DFT results

r2SCAN+rVV10//rev-vdW-DF2 run on Ti(CH3C(CH2)CH3)(CH3)Cl2 adsorbed on Al-terminated γ-TiAl(110) (remark: the same calculation in rev-vdW-DF2 missed its lab check; some starts fell apart, so it may be short-lived; the slab's lower magnetic state isn't used) finished: energy of formation from Ti(s), CH4(g), HCl(g) and H2(g) = -0.62 eV
hybrid DFT (HSE06) run on Mg- and W-codoped o-Hf0.5Zr0.5O2 (Pca2₁), Mg at 3.12% and W at 3.12% of the cation sublattice, 0 GPa, Hf15Zr15MgWO64 quasirandom supercell, single configuration (remark: not checked against measurements) finished: calculated bandgap energy (counting any defect levels) = 4.04 eV
optB88-vdW//rev-vdW-DF2 run on the reaction CH2CHCH2* + O* → CH2CCH2* + OH* on Ru(0001) (remark: the same calculation in rev-vdW-DF2 missed its lab check) finished: ΔE‡ from the separately adsorbed reactants = 1.49 eV
optB88-vdW//rev-vdW-DF2 run on elementary step *Zn(acac) → *Zn + *acac over Co(0001), acac: acetylacetonate (remark: the same calculation in rev-vdW-DF2 missed its lab check; the saddle is mainly another motion than the bond's breaking) finished: transition-state energy relative to the adsorbed reactant = 0.45 eV
PBE0-D3(BJ)//ωB97X-D3(BJ) run on gas-phase dissociative electron attachment e⁻ + Si(allyl)H3 → SiH3⁻ + allyl (remark: not checked against measurements) finished: thermodynamic threshold energy at 0 K = 1.57 eV
DD-r2SCAN run on diamond cubic Si (space group No. 227), complex of a native Si interstitial and a substitutional In dopant, ground-state structure at each charge state q finished: minimum principal component of the elastic dipole tensor for q = 0 (positive = expansive) = 9.9 eV, intermediate eigenvalue of the elastic dipole tensor in charge state 0 (positive for lattice expansion) = 10.4 eV, maximum eigenvalue of the elastic dipole tensor Pij for q = 0 (positive = expansive) = 17.3 eV
PBE0-D3(BJ)/SMD//B3LYP-D4 run on acid hydrolysis of the Ga–P bond in the GaP cluster model Ga(OH)2(H2O)-PH2 by aqueous H3O⁺, explicit solvation by 2 extra waters, 1 molar etchant, hydrolytic mechanism (remark: this method missed its lab check; in ωB97M-V/SMD it lies below a neighboring minimum, so is no barrier from that side; the vibrations don't confirm a saddle; includes the metal's uptake of water; the metal may hold too few waters) finished: G_rel(TS2) at 25 °C (Ga–P bond rupture, isolated reactants = 0) = -5.3 kJ mol⁻¹
ωB97M(2)//PBE0-D3(BJ) run on gas-phase reaction MgI2 + H2O → MgI(OH) + HI (remark: not checked against measurements) finished: ΔH_rxn at 298 K = 81.6 kJ mol⁻¹
DFT-PBEsol run on diffusion of the interstitial N in bulk CsCl-type IrAl (remark: not checked against measurements) finished: migration energy barrier = 0.49 eV
DFT (r2SCAN) run on Ge (space group No. 227), Al_Ge at the 30° Shockley partial, Burgers vector 1/6⟨112⟩, line along ⟨110⟩, glide plane (111), core structure: glide set, with its core atoms paired along the line, one defect per 16.1 Å of line finished: nearest-neighbor distance of Al at the dislocation core, charge state -1 = 2.43 Å, net atomic charge of Al at the dislocation core from Löwdin population analysis, charge state -1 = 0.16 e, lowest-energy site to core center distance (q = -1) = 3.3 Å, Voronoi excess volume, before segregation, of its most favourable core site at charge -1 = 5.8 %
r2SCAN with HSE06 band edges run on rutile TiO2, Au interstitial (remark: a further charge may be stable; a lower state may be missing) finished: highest thermodynamically stable charge state = 5 e, lowest stable charge state q = 1 e
scalar-relativistic Hartree-Fock run on pair of neutral H and Y atoms in vacuum, lowest electronic state found, unrestricted calculation (remark: unlike r2SCAN's) finished: N↑ − N↓ at 0.3 Å separation = 2, N↑ − N↓ at 0.45 Å separation = 0.00, N↑ − N↓ at 0.5 Å separation = 0.00